Q: What does r²SCAN-D4/SMD//B3LYP-D4 give for HCl attack on a GaCl2(H2O)-NHGa(OH)2(H2O) cluster representing GaN with Ga–N bond rupture in aqueous medium (3 further explicit waters, etchant at 1 mol/L, its parts already together, a path on which the metal first binds the new group) (remark: this method missed its lab check; includes the metal's uptake of water; the metal may hold too few waters; forms with a further bridge, which can be much lower, were left out)?
A: The free energy of the pre-reaction complex with respect to the isolated reactants at 25 °C is -22.4 kJ/mol, the ΔG_TS1 relative to the sum of the isolated reactants (Ga–Cl bond making, T = 25 °C) is 4.0 kJ/mol, the Gibbs energy with respect to the infinitely separated reactants of the intermediate with the bond intact and a new group other than water coordinated to the metal at 25 °C is -31.3 kJ/mol, the Gibbs free energy of TS2 (Ga–N bond cleavage) relative to the separated reactants at 25 °C is 34.0 kJ/mol and the Gibbs free energy of the product complex relative to the separated reactants at 25 °C is -51.9 kJ/mol.

Q: What does transition-state theory on HSE06-D3(BJ)//r²SCAN+rVV10 with a CCSD(T) cluster correction give for the reaction H* + H* → H2(g) (recombinative desorption) at the two atoms of the upper terrace's last dimer (Si-H and Ge-H) on H-terminated Si(001)-(2×1) with rebonded SB steps (4.73 nm² cell) (remark: r2SCAN+rVV10 missed its lab check on barriers)?
A: The log10 k (k in s⁻¹) at 400 °C is -4.1, the log10 k (k in s⁻¹) at 600 °C is -0.1, the log10 k (k in s⁻¹) at 800 °C is 2.5 and the log10 k (k in s⁻¹) at 1000 °C is 4.2.

Q: What does PBE0-D3(BJ)//ωB97X-D3(BJ) give for the gas-phase addition WOF4 + SiCl(CH3)3 → W(Si(CH3)3(O))ClF4 (remark: not checked against measurements)?
A: The reaction enthalpy ΔHr (298 K) is -48.0 kJ/mol.

Task: estimate the r²SCAN+rVV10 result for the band of the scissor of NH2 bonded to Si (one mode per cell) at the reacting site before the step N-H* + N-HfCl3* → (N)2HfCl2* + HCl (earlier: HfCl4 binds at N-H and loses Cl as HCl) on β-Si3N4(0001) functionalized with NH2 at 6.0/nm² and NH at 6.0/nm² (1.5 nm² cell) (remark: not checked against measurements).
Answer: integrated IR absorption intensity per cell, polarised along the surface normal 25 km/mol

Task: estimate the ωB97M-V/SMD//B3LYP-D4 result for the first intermediate in the aqueous cleavage of the Si-O bond of Si(OH)2-O in the ring Si(OH)2O(SiH2O)3 (a cluster model of SiO2) by HF2⁻ with NH4⁺ (3 further explicit waters, etchant at 1 mol/L, its parts already together, associative path; at this point: adduct).
Answer: Si-O Wiberg bond order (bond to the leaving group) 0.64, IAO charge on the central Si atom 1.90 e, IAO atomic charge on the departing O atom -1.00 e and Wiberg bond index (WBI) for the new Si-F bond 0.45

Q: What does PBEsol on HSE06 geometries give for the indium-indium pair (In_Sn–In_Sn) in rutile tin(IV) oxide (charge 0, spin 1, about Cs symmetry, nucleus: Sn with 6 O at 2.01 to 2.16 Å, 5.13 Å from the atom with the most spin) (remark: not a gapped ground state in this method)?
A: The spin density integrated over the atom's Voronoi cell is -0.006 electrons.

Q: What does r²SCAN with a full core hole give for an O atom (neighbours Zn at 1.94 Å (which has 3 O), Zn at 1.97 Å (3 O), Zn at 2.01 Å (4 O), Zn at 2.06 Å (4 O); 3.24 Å from the defect) at an O vacancy (charge 0; the missing O was bonded to 2 In and 2 Zn; nearest metals In at 1.3 Å, Zn at 2.1 Å, In at 2.4 Å, Zn at 3.1 Å and Zn at 3.1 Å) in non-crystalline In–Ga–Zn oxide with [In]:[Ga]:[Zn] = 2:1:3 (1 eV broadening, energy scale calibrated to ZnO's measured peak) (remark: such values missed their lab check; a learned potential made the glass)?
A: The O K-edge absorption threshold (taken at a cross-section of 0.25 Mb) is 531.97 eV, the normalized first moment of the O K-edge XAS spectrum over 528–548 eV is 538.36 eV, the O K-edge XANES peak energy (peak 1 of 4) is 533.3 eV, the energy of the 2nd of 4 maxima in the oxygen K-edge X-ray absorption spectrum is 535.3 eV, the O K-edge absorption peak energy (3rd of 4 peaks) is 537.1 eV and the location of the 4th of 4 maxima in the O K-edge absorption cross-section is 541.9 eV.

Task: estimate the rev-vdW-DF2//r²SCAN+rVV10 result for the reaction Hf* + 4 F* + 2 NH3(g) → Hf vacancy + HfF4(NH3)2(g) at a top Hf atom (originally bonded to 6 F) on amorphous HfOF2 (1.39 nm² cell) (remark: not checked against measurements; one site of one small amorphous model).
Answer: overall reaction energy per removed atom 0.48 eV

Q: What does PBEsol give for adsorbed B* on the (111) facet of copper (Cu) [Fm-3m] (unreconstructed, with the A step (close-packed, with a square microfacet), on the vicinal (557) surface with terraces 12.4 Å wide, one B per 7.6 Å of step, with B at the step, bonded to 2 Cu of the step's foot and 2 Cu of the step's edge) (remark: not checked against measurements)?
A: The energy relative to the most stable terrace site is -1.17 eV.

Q: What does PBEsol ΔSCF on r²SCAN+rVV10 geometries give for a Cl atom (in Cl3Si; bonded to Si, and to Al of the surface; Cl-Si 2.24 Å, Cl-surface Al 2.34 Å) of the adsorbed product of the step Si2Cl6 → SiCl3* + SiCl3* (SiCl3 = trichlorosilyl) on clean AlN(10-10) surface (coverage 1.08 per nm²) (remark: not checked against measurements; the product may have lower forms)?
A: The Cl 2p3/2 BE shift (reference: Cl attached to Si in Si2Cl6 vapor) is -1.66 eV.

Q: What does r2SCAN give for the bound He–vacancy pair, with the vacancy on the Al site, in trinickel aluminide (Ni3Al) [Pm-3m] (He next to 12 Ni, including the vacancy's formation, He taken from He gas, removed Al referred to the pure element) (remark: not checked against measurements; run without spin, though r2SCAN would give the crystal moments)?
A: The E_sol (no ZPE) is 5.45 eV and the dissolution energy including zero-point vibrational energy is 5.53 eV.

Q: What does HSE06 on r²SCAN+rVV10 geometries give for a free-standing (010) slab of nonpolar orthorhombic (Pbcn) ZrO2 with 6 cation layers (indexed on a 5.0 × 5.6 × 5.2 Å cell, with 2 H2O taken up on each face per 26 Å² cell) (remark: not checked against measurements; the Pbcn crystal isn't quite a minimum; it may have no barrier to the lower form; sensitive to the arrangement of H; only metastable)?
A: The abs. face-to-face vacuum-level offset is 0.01 eV.

Q: What does ωB97X-D3(BJ) give for the transition state of the gas-phase abstraction Cu(P(CH3)3)(acac) + OH → Cu(CH3C(O)CHC(CH2)O)(P(CH3)3) + H2O (doublet path; acac: acetylacetonate)?
A: The C-H distance (breaking bond) is 1.23 angstrom, the C–H Mayer BO (bond being broken) is 0.65, the forming O–H bond length is 1.29 angstrom and the Mayer bond order of the forming O-H bond is 0.40.

Q: What does harmonic transition-state theory on rev-vdW-DF2 give for the reaction CHC* → CH* + C* on Sc/Si-terminated ScSi(010) (axes c < a < b) (remark: this method missed its lab check on barriers)?
A: The log10(kf/s⁻¹) at 200 °C is -4.8, the log10(kf/s⁻¹) at 300 °C is -1.7, the log10(kf/s⁻¹) at 400 °C is 0.5 and the common logarithm of the rate constant of the back reaction in s⁻¹ per site, at 300 °C and unit coverages is 3.7.

Task: estimate the r²SCAN ΔSCF on r²SCAN+rVV10 geometries result for a Zn atom (in C2H5Zn; bonded to C, and to C of the surface) of the adsorbed product of the step C-H* + ZnEt2 → C-ZnEt* + C2H6 on fully H-terminated diamond(111), one H per top-layer C (coverage 1.14 per nm²) (remark: its lab check passed, but had no case like this; its calibration, in a metal, may not carry over; the product may have lower forms).
Answer: Zn 2p3/2 BE (vs. E_vac of the adsorbate-free surface, one-point calibration to experiment) 1026.36 eV

Q: What does HSE06 give for an O vacancy near the interface of a SiO2 layer on the polar faces of Al0.25Ga0.75N (3.6 Å into the amorphous SiO2 from interface 1, the metal face, (0001), of Al0.25Ga0.75N against SiO2, at a site bonded to 2 Si) (remark: one site in one model; shallow levels aren't counted)?
A: The q(EF = E_VBM), Al0.25Ga0.75N is 2 e and the charge state with the lowest formation energy for EF at the CBM of Al0.25Ga0.75N is 0.00 e.

Q: What does ωB97M-V/C-PCM//B3LYP-D4 give for H3O⁺-mediated hydrolytic rupture of the Sn–N bond of the oxidized tin nitride surface model SnF3-NHSn(OH)3 in aqueous acid (3 further explicit waters, etchant at 1 mol/L, hydrolysis) (remark: this method missed its lab check; includes the metal's uptake of water; the metal may hold too few waters; forms with a further bridge, which can be much lower, were left out)?
A: The free energy of the pre-reaction complex with respect to the isolated reactants at 25 °C is -179.9 kJ/mol, the free-energy level of the transition state relative to the separated reactants, Sn-N bond scission with H transfer, 25 °C is -83.2 kJ/mol and the Gibbs free energy of the product complex relative to the separated reactants at 25 °C is -187.1 kJ/mol.

Task: estimate the r2SCAN result for V_O + 2 H near the a-SiO2/a-InGaZnO4 interface (3.1 Å into the amorphous InGaZnO4 from interface 2) (remark: one site in one model; a lower structure may be missing; the passivant doesn't stay bonded at the defect; an unsure charge correction; not checked against measurements).
Answer: reaction energy for defect passivation using H2 molecules as source or sink of atoms, Fermi level at the middle of the amorphous InGaZnO4 band gap (exothermic negative) -2.49 eV

Q: What does r²SCAN+rVV10 give for the reaction Hf-O + H2S → Hf-SH + H-O of one molecule with one Hf-O bond in a-HfSiO4 (at one 2.09 Å bond picked for a low transition state, with the attacked Hf bonded to 6 O, and the leaving O to 3 Hf at angles of 97° and 151° to the bond) (remark: this method missed its lab check on reaction energies; a learned potential made the glass; other bonds change too; the search is unsure in glasses with a metal; the attacked bond doesn't fully break)?
A: The energy of the product minus that of the free molecule plus the empty glass is -0.38 eV.

Q: What does LC-ωPBE-D3(BJ)/SMD//B3LYP-D4 give for cleavage of Ge–O in Ge(GeH3)2(OH)–OGeH3 by OH⁻ (aq.), native Ge oxide cluster model (3 further explicit waters, etchant at 1 mol/L, associative path) (remark: this method missed its lab check)?
A: The overall free-energy barrier ΔG‡ (25 °C, largest climb from the reactants or any earlier minimum) is 44.9 kJ/mol and the base-10 logarithm of the per-bond Eyring rate in s⁻¹ at 25 °C and an etchant concentration of 1 mol L⁻¹ is 4.9.

Task: estimate the HSE06 result for the vacancy-titanium pair (v_O–Ti_Mg) in magnesium monoxide (MgO) (charge +1, spin 1/2, about C2v symmetry, nucleus: Mg with 5 O at 2.06 to 2.10 Å, 4.23 Å from the atom with the most spin) (remark: the isotropic part lacks core polarization).
Answer: smallest-magnitude principal value of the ²⁵Mg hyperfine tensor 2.95 MHz, ²⁵Mg HFC principal component Aii (middle in magnitude) 2.96 MHz and largest-magnitude ²⁵Mg A-tensor eigenvalue 3.45 MHz

Q: What does PBEsol on rescaled r²SCAN geometries give for the bound C–vacancy pair, with the vacancy on the Mo site, in trimolybdenum silicide (Mo3Si) [Pm-3n] (C next to 1 Si and 5 Mo, including the vacancy's formation, C taken from diamond, removed Mo referred to the pure element) (remark: not checked against measurements)?
A: The E_sol (no ZPE) is 3.50 eV.

Task: estimate the r2SCAN result for an In atom (bonded to 5 O; 3.76 Å from the defect) at interstitial H (charge +1; as a hydroxyl; nearest metals In at 2.4 Å, In at 2.4 Å, Ga at 2.4 Å, Zn at 2.6 Å and Zn at 3.2 Å) in non-crystalline In–Ga–Zn oxide with [In]:[Ga]:[Zn] = 3:1:2 (remark: not checked against measurements; a learned potential made the glass; without the cell's charged background, about 0.2 eV higher per unit of positive charge; with the core hole its sign may differ).
Answer: ΔEB(In 1s, initial state) with respect to the pristine-film In average 0.22 eV and initial-state ΔBE(In 1s) vs. the same atom without the defect 0.05 eV

Q: What does HSE06 give for an iridium atom occupying a zinc lattice site (Ir_Zn) in zinc monoselenide (ZnSe) (remark: spin-orbit coupling matters here, and is left out; less sure for a partly filled d or f shell; the host's gap may be too narrow)?
A: The (0/+) CTL above the VBM is 0.66 eV, the (0/+) CTL below the CBM is 1.76 eV, the (-/0) CTL above the VBM is 2.11 eV and the (-/0) CTL below the CBM is 0.31 eV.